Simulation summary

Q: What does r2SCAN meta-GGA give for BaAu2 in P6/mmm?
A: The resistivity at 300 K with current parallel to a is 16 μΩ cm and the resistivity ρc at T = 300 K is 32 μΩ cm.